{"formula": "SiO₂(101) surface (α-cristobalite) bearing 4.9 OH/nm² as single silanols", "case": "reaction O-H* + Ni(dmamp)2 → O-Ni(dmamp)* + Hdmamp (first ligand exchange; dmamp = 1-dimethylamino-2-methyl-2-propoxo), 1.63 nm² cell", "xc": "rev-vdW-DF2//r2SCAN+rVV10", "remark": "not checked against measurements", "adsorption energy before reaction (negative if bound) [eV]": -1.65, "reaction energy (from the separated reactants to the separated products) [eV]": 0.38, "reaction energy (from the separated reactants to the adsorbed products, before desorption) [eV]": -0.58, "desorption energy of the gaseous product [eV]": 0.95}